Simulation summary

RbK4CuO2Te [P4/mmm, no. 123] (cell parameters taken from RbK4CuO2Se) was studied in PBEsol (remark: doubtful), where its ε(0) equals 7.1.
CdZn4S4Te [R3m] was studied in PET-MAD-S 1.6+D3(BJ) (machine-learned potential), where its lowest optical phonon frequency at Γ (imaginary shown as negative) equals 33.48 1/cm, its mean κ_lat (T = 300 K) equals 8.154 W/(m·K), its κL perpendicular to c at 300 K equals 9.603 W/(m·K), its lattice contribution to the c-axis thermal conductivity at 300 K equals 5.258 W/(m·K) and its average κL at 300 K (isotopically pure) equals 8.482 W/(m·K).
HgMg3O4 [P-4m2] was studied in r2SCAN (remark: doubtful), where its harmonic mean of the directional hole effective masses equals 1.414 m0.
ordered Mg0.5Hg0.5S [P3m1, no. 156] was studied in HSE06, where its formation energy from the elements equals -0.91 eV per atom.
Pb3Zn2Se5 [R3m] (+1% biaxial strain in the (0001) plane) was studied in r2SCAN+rVV10 (remark: without LO-TO splitting), where its ω_max(Γ) equals 241 1/cm.
Ta2Se3 [P21/m, no. 11] ((010) biaxial strain, ε = -2%) was studied in r2SCAN+SOC, where its atomic volume equals 19.8 Å³ per atom.
Sc3Si5 [P-62m] was studied in MACE-MPA-0 (machine-learned potential) (remark: without LO-TO splitting), where its ω_max(Γ) equals 365 1/cm.
CsAuMnTe2 [Cmme, no. 67] was studied in r2SCAN+rVV10 (remark: not the ground state; doubtful), where its electron effective mass equals 0.81 m0.